DFT results

## Hf4RhCu in Cmmm
r²SCAN results
volume: 18.5 Å³/atom